tetragonal LiHfON (space group P4/mmm) by hybrid DFT (HSE06) → magnetic moment 0.00 Bohr magnetons per atom